Computed values

| compound | space group | system | method | average displacement of first-nearest-neighbor atoms away from the defect site [Å] | largest host-atom relaxation distance [Å] |
|---|---|---|---|---|---|
| Li2LuIn | Fm-3m | neutral In vacancy, 32-atom host supercell | PBE | -0.032 | 0.111 |